First-principles data

1. reaction [CH3][N]1[SiH2]2[N]([CH3])[C]12[CH3]* → [CH3][N]1[SiH]2[N]([CH3])[C]12[CH3]* + H* on Ni/Si-terminated NiSi(010) (axes b < a < c): harmonic transition-state theory on optB88-vdW//rev-vdW-DF2 (remark: the same calculation in rev-vdW-DF2 missed its lab check on barriers; a bond is so stretched that an adsorbate may be little more than its pieces) log10(k$_f$/s⁻¹) at 200 °C 11.7, log10(k$_f$/s⁻¹) at 300 °C 12.0, log10(k$_f$/s⁻¹) at 400 °C 12.2
2. reaction Ir(Me-amd)(CO)2* → Ir(Me-amd)(CO)* + CO* on Ir(111) precovered with 5.6 NH per nm², 1.61 nm² cell, Me-amd: N,N'-dimethylacetamidinate: harmonic transition-state theory on optB88-vdW//rev-vdW-DF2 (remark: the same calculation in rev-vdW-DF2 missed its lab check on clean surfaces' barriers; the layer has a lower arrangement that the search missed; the saddle has no imaginary mode on a rigid slab; the layer rearranges into a higher form than its reference, and a lower one may exist; the search may have missed a lower arrangement of the layer; may be too fast, as any rise to the separated fragments isn't counted) log10(k$_f$/s⁻¹) at 200 °C 6.3, log10(k$_f$/s⁻¹) at 300 °C 7.5, log10(k$_f$/s⁻¹) at 400 °C 8.3, log10 of the reactive sticking coefficient at 300 °C, neglecting site blocking by the layer 0.0
3. *CHCCHCHC → *CCHCHC + *CH on the Al-terminated (10-11) facet of Ni$_2$Al$_3$: harmonic transition-state theory on r²SCAN+rVV10//rev-vdW-DF2 (remark: the same calculation in rev-vdW-DF2 missed its lab check on barriers) log10(k$_f$/s⁻¹) at 200 °C 0.2, log10(k$_f$/s⁻¹) at 300 °C 2.5, log10(k$_f$/s⁻¹) at 400 °C 4.1, log10 of the reverse rate constant in s⁻¹ at 300 °C, per site at unit coverages -6.1
4. reaction Ta(Cp)* + H* → Ta* + CpH* on N-terminated ε-TaN(10-11): harmonic transition-state theory on RPBE//rev-vdW-DF2 (remark: only an estimate, as no saddle converged) log10(k$_f$/s⁻¹) at 200 °C, per site at unit coverages -29.9, log10(k$_f$/s⁻¹) at 300 °C, per site at unit coverages -22.2, log10(k$_f$/s⁻¹) at 400 °C, per site at unit coverages -16.7, log10 of the reverse rate constant in s⁻¹ at 300 °C, per site at unit coverages 0.5
5. the reaction RuF5* → RuF4* + F* on Ru(0001) precovered with 11.8 H per nm², 1.02 nm² cell: harmonic transition-state theory on r²SCAN+rVV10//rev-vdW-DF2 (remark: the same calculation in rev-vdW-DF2 missed its lab check on clean surfaces' barriers; may be too fast, as any rise to the separated fragments isn't counted) log10(k$_f$/s⁻¹) at 200 °C 10.3, log10(k$_f$/s⁻¹) at 300 °C 10.9, log10(k$_f$/s⁻¹) at 400 °C 11.3, log10 of the reactive sticking coefficient at 300 °C, neglecting site blocking by the layer 0.0
6. adsorbed CH$_2$CCHNH → adsorbed CH$_2$CCHN + adsorbed H on θ-CuAl$_2$(101) with Al/Cu termination: harmonic transition-state theory on rev-vdW-DF2 (remark: this method missed its lab check on barriers) log10(k$_f$/s⁻¹) at 200 °C -5.3, log10(k$_f$/s⁻¹) at 300 °C -2.1, log10(k$_f$/s⁻¹) at 400 °C 0.2
7. reaction Mo((CH3)3CN)2Cl* + Al(CH3)3Cl* → Mo((CH3)3CN)2(CH3)Cl* + Al(CH3)2Cl* on Mo(110): harmonic transition-state theory on rev-vdW-DF2 (remark: this method missed its lab check on barriers; a pose with a barely broken bond is lower; the path may rise further; a lower minimum lies just before the saddle; only an estimate, as no saddle converged; further bonds break past the saddle) log10(k$_f$/s⁻¹) at 200 °C, per site at unit coverages 6.0, log10(k$_f$/s⁻¹) at 300 °C, per site at unit coverages 6.8, log10(k$_f$/s⁻¹) at 400 °C, per site at unit coverages 7.3
8. reaction Co(iPr-dad)2* → Co(CH3CH(CH3)NCHCNCH(CH3)CH3)(iPr-dad)* + H* on Co/Si-terminated CoSi(100) precovered with 1.9 N(CH3)2 per nm², 1.56 nm² cell, iPr-dad: 1,4-diisopropyl-1,4-diazabutadiene: harmonic transition-state theory on RPBE//rev-vdW-DF2 (remark: may be too fast, as any rise to the separated fragments isn't counted; the reactant is unbound in this method, so this means little) log10(k$_f$/s⁻¹) at 200 °C 13.0, log10(k$_f$/s⁻¹) at 300 °C 13.1, log10(k$_f$/s⁻¹) at 400 °C 13.1
9. CH$_3$O(ads) → CH$_3$(ads) + O(ads) on Al/Cu-terminated η2-CuAl(001) in the b < c < a axis setting: harmonic transition-state theory on RPBE//rev-vdW-DF2 log10(k$_f$/s⁻¹) at 200 °C -0.5, log10(k$_f$/s⁻¹) at 300 °C 2.2, log10(k$_f$/s⁻¹) at 400 °C 4.1, log10 of the reverse rate constant in s⁻¹ at 300 °C, per site at unit coverages -6.8
10. the reaction Rh(acac)(CO)2* + O* → Rh(acac)(CO)* + CO2* on Rh(211) precovered with 7.9 O per nm², 1.78 nm² cell, acac: acetylacetonate: harmonic transition-state theory on optB88-vdW//rev-vdW-DF2 (remark: the same calculation in rev-vdW-DF2 missed its lab check on clean surfaces' barriers; the surface itself rearranges; the layer rearranges into a higher form than its reference, and a lower one may exist; the barrier may be too high, as the path starts above the reactants' lowest state; the barrier may be too low, as DFT didn't follow the whole path; DFT didn't follow the whole path; may be too fast, as any rise to the separated fragments isn't counted) log10(k$_f$/s⁻¹) at 200 °C, per site at unit coverages -14.1, log10(k$_f$/s⁻¹) at 300 °C, per site at unit coverages -9.5, log10(k$_f$/s⁻¹) at 400 °C, per site at unit coverages -6.2
11. H$_2$O$_2$(ads) → 2 OH(ads) on Pt(111): harmonic transition-state theory on optB88-vdW//rev-vdW-DF2 (remark: the same calculation in rev-vdW-DF2 missed its lab check on barriers) log10(k$_f$/s⁻¹) at 200 °C 11.1, log10(k$_f$/s⁻¹) at 300 °C 11.3, log10(k$_f$/s⁻¹) at 400 °C 11.5, log10 of the reverse rate constant in s⁻¹ at 300 °C, per site at unit coverages -1.4, log10 of the reactive sticking probability at 300 °C -0.2
12. reaction Mo(N(CH3)2)3(NH)* → Mo(N(CH3)2)2(NH)* + N(CH3)2* on Mo/N-terminated β-Mo2N(001): harmonic transition-state theory on optB88-vdW//rev-vdW-DF2 (remark: the same calculation in rev-vdW-DF2 missed its lab check on barriers) log10(k$_f$/s⁻¹) at 200 °C 5.1, log10(k$_f$/s⁻¹) at 300 °C 6.6, log10(k$_f$/s⁻¹) at 400 °C 7.7, log10 of the reverse rate constant in s⁻¹ at 300 °C, per site at unit coverages 8.1
13. reaction Sc(Me-amd)3* → Sc(Me-amd)2* + Me-amd* on Al/Sc-terminated Al3Sc(111) precovered with 6.9 CH3 per nm², 2.03 nm² cell, Me-amd: N,N'-dimethylacetamidinate: harmonic transition-state theory on r²SCAN+rVV10//rev-vdW-DF2 (remark: the same calculation in rev-vdW-DF2 missed its lab check on clean surfaces' barriers; the layer rearranges into a higher form than its reference, and a lower one may exist; no saddle, and the path may rise further; may be too fast, as any rise to the separated fragments isn't counted) log10(k$_f$/s⁻¹) at 200 °C -5.3, log10(k$_f$/s⁻¹) at 300 °C -3.0, log10(k$_f$/s⁻¹) at 400 °C -1.4, log10 of the reactive sticking coefficient at 300 °C, neglecting site blocking by the layer -15.1
14. reaction Ru(EtCp)* → Ru(cyclo[C(CH2CH2)CHCHCHCH])* + H* on Al/Ru-terminated RuAl(110): harmonic transition-state theory on rev-vdW-DF2 (remark: this method missed its lab check on barriers) log10(k$_f$/s⁻¹) at 200 °C 6.7, log10(k$_f$/s⁻¹) at 300 °C 7.7, log10(k$_f$/s⁻¹) at 400 °C 8.4, log10 of the reverse rate constant in s⁻¹ at 300 °C, per site at unit coverages 7.7
15. reaction H2* → 2 H* on Si-terminated IrSi(011) (axes b < a < c) precovered with 15.3 Si per nm², in-plane cell area 1.57 nm²: harmonic transition-state theory on RPBE//rev-vdW-DF2 (remark: a stray imaginary mode, so a lower structure may lie near; the layer is metastable) log10(k$_f$/s⁻¹) at 200 °C 3.0, log10(k$_f$/s⁻¹) at 300 °C 4.1, log10(k$_f$/s⁻¹) at 400 °C 4.8
16. splitting of chemisorbed C$_2$H$_6$ into adsorbed C$_2$H$_5$ and a hydrogen adatom on Al-terminated NiAl(100): harmonic transition-state theory on rev-vdW-DF2 (remark: this method missed its lab check on barriers) log10(k$_f$/s⁻¹) at 200 °C 3.2, log10(k$_f$/s⁻¹) at 300 °C 4.5, log10(k$_f$/s⁻¹) at 400 °C 5.4, log10 of the reverse rate constant in s⁻¹ at 300 °C, per site at unit coverages -0.3, log10 of the reactive sticking probability at 300 °C -7.6
17. AlCl3* → AlCl2* + Cl* on F-precovered Al/Ir-terminated IrAl(110) (9.8 F/nm²), A = 1.02 nm²: harmonic transition-state theory on optB88-vdW//rev-vdW-DF2 (remark: the same calculation in rev-vdW-DF2 missed its lab check on clean surfaces' barriers; the surface itself rearranges; the layer rearranges into a lower form than its reference; an adsorbed state may be short-lived; it may split as it lands; the layer has a lower arrangement that the search missed; counts from the reactant's rearranged layer; the search may have missed a lower arrangement of the layer; may include a further rebuilding of the surface; may be too fast, as any rise to the separated fragments isn't counted) log10(k$_f$/s⁻¹) at 200 °C 11.9, log10(k$_f$/s⁻¹) at 300 °C 12.0, log10(k$_f$/s⁻¹) at 400 °C 12.1
18. the reaction AlH2I* → AlH2* + I* on Al-terminated D023-ZrAl3(110): harmonic transition-state theory on r²SCAN+rVV10//rev-vdW-DF2 (remark: the same calculation in rev-vdW-DF2 missed its lab check on barriers) log10(k$_f$/s⁻¹) at 200 °C 10.9, log10(k$_f$/s⁻¹) at 300 °C 11.3, log10(k$_f$/s⁻¹) at 400 °C 11.5, log10 of the reverse rate constant in s⁻¹ at 300 °C, per site at unit coverages 11.2, log10 of the reactive sticking probability at 300 °C 0.0
19. the reaction Co(CH2CHCH2)(CO)3* → Co(CH2CHCH2)(CO)2* + CO* on Si-terminated CoSi2(111) precovered with 6.1 Co per nm², 1.49 nm² cell: harmonic transition-state theory on RPBE//rev-vdW-DF2 (remark: a bond is so stretched that an adsorbate may be little more than its pieces; the barrier may be far too high, as the path may not begin at the reactant's lowest pose; may be too fast, as any rise to the separated fragments isn't counted) log10(k$_f$/s⁻¹) at 200 °C 5.6, log10(k$_f$/s⁻¹) at 300 °C 6.7, log10(k$_f$/s⁻¹) at 400 °C 7.6
20. the reaction AlH(CH3)2* → Al(CH3)2* + H* on Al-terminated γ-TiAl(110) precovered with 17.5 Al per nm², 1.37 nm² cell: harmonic transition-state theory on r²SCAN+rVV10//rev-vdW-DF2 (remark: the same calculation in rev-vdW-DF2 missed its lab check on clean surfaces' barriers; an adsorbed state may be short-lived; the slab's lower magnetic state isn't used) log10(k$_f$/s⁻¹) at 200 °C 8.2, log10(k$_f$/s⁻¹) at 300 °C 9.2, log10(k$_f$/s⁻¹) at 400 °C 10.0, log10 of the reverse rate constant in s⁻¹ at 300 °C, per site at unit coverages 11.5
21. the reaction SiH3N(CH3)2* → SiH2N(CH3)2* + H* on Si-terminated C54-TiSi2(111) precovered with 3.7 N(CH3)2 per nm², 1.36 nm² cell: harmonic transition-state theory on RPBE//rev-vdW-DF2 (remark: an adsorbed state may be short-lived; it may split as it lands; the layer rearranges into a higher form than its reference, and a lower one may exist; may be too fast, as any rise to the separated fragments isn't counted; the reactant is unbound in this method, so this means little) log10(k$_f$/s⁻¹) at 200 °C -3.2, log10(k$_f$/s⁻¹) at 300 °C -0.9, log10(k$_f$/s⁻¹) at 400 °C 0.7
22. cyclo[CCCHCHCH](a) → CHCHCHCC(a) step on a HfN(100) slab with mixed Hf–N termination: harmonic transition-state theory on r²SCAN+rVV10//rev-vdW-DF2 (remark: the same calculation in rev-vdW-DF2 missed its lab check on barriers; the saddle has no imaginary mode on a rigid slab; the barrier may be too low, as DFT didn't follow the whole path) log10(k$_f$/s⁻¹) at 200 °C 0.7, log10(k$_f$/s⁻¹) at 300 °C 2.9, log10(k$_f$/s⁻¹) at 400 °C 4.5, common logarithm of the rate constant of the back reaction in s⁻¹ at 300 °C 6.1
23. the reaction Mo((CH3)3CN)2(N(CH3)2)2* → Mo(CH3C(CH2)(CH3)N)((CH3)3CN)(N(CH3)2)2* + H* on Si-terminated tetragonal MoSi2(112) precovered with 19.4 Mo per nm², 1.65 nm² cell: harmonic transition-state theory on rev-vdW-DF2 (remark: this method missed its lab check on clean surfaces' barriers; an adsorbed state may be short-lived; may be too fast, as any rise to the separated fragments isn't counted) log10(k$_f$/s⁻¹) at 200 °C 8.4, log10(k$_f$/s⁻¹) at 300 °C 9.2, log10(k$_f$/s⁻¹) at 400 °C 9.9
24. dissociation of adsorbed SiCl$_4$ into adsorbed SiCl$_3$ and Cl on Br-covered, Si-terminated tetragonal WSi$_2$(112) (6.4 Br nm⁻²), in-plane cell area 1.24 nm²: harmonic transition-state theory on r²SCAN+rVV10//rev-vdW-DF2 (remark: the same calculation in rev-vdW-DF2 missed its lab check on clean surfaces' barriers; the surface itself rearranges; the layer rearranges into a lower form than its reference; the layer has a lower arrangement that the search missed; counts from the reactant's rearranged layer; the top may be too high, as its layer is in a higher form than the reactant's; may be too fast, as any rise to the separated fragments isn't counted) log10(k$_f$/s⁻¹) at 200 °C -8.8, log10(k$_f$/s⁻¹) at 300 °C -5.2, log10(k$_f$/s⁻¹) at 400 °C -2.7
25. the reaction SiH3Cl* → SiH2Cl* + H* on Si-terminated NiSi2(111) precovered with 7.8 CO per nm², 1.15 nm² cell: harmonic transition-state theory on optB88-vdW//rev-vdW-DF2 (remark: the same calculation in rev-vdW-DF2 missed its lab check on clean surfaces' barriers; the surface itself rearranges; the layer rearranges into a lower form than its reference; an adsorbed state may be short-lived; the layer has a lower arrangement that the search missed; counts from the reactant's rearranged layer; the layer is metastable) log10(k$_f$/s⁻¹) at 200 °C 1.0, log10(k$_f$/s⁻¹) at 300 °C 2.9, log10(k$_f$/s⁻¹) at 400 °C 4.3